DFT results

Q: What does r²SCAN+rVV10 give for vanadium (V, which isn't a vacancy) on Ge's site in Ge4Se3S (P-1) (an ordered alloy, on the 2i site with 1 S + 2 Se neighbours at a mean 2.53 Å)?
A: The distance between V and its nearest neighbor S in the +1 charge state is 2.41 Å, the displacement of V from the lattice site in charge state +1 is 0.68 Å, the distance between V and its nearest neighbor S in the 0 charge state is 2.46 Å and the displacement of V from the lattice site in charge state 0 is 0.74 Å.